DFT-r2SCAN predicts that RhPt2 in Immm (no spin) has a volume of 14.8 Å3/atom.
DFT-HSE06 predicts that the bismuth scandium oxide BiScO₄ in #15 has a volume of 11.9 Å3/atom.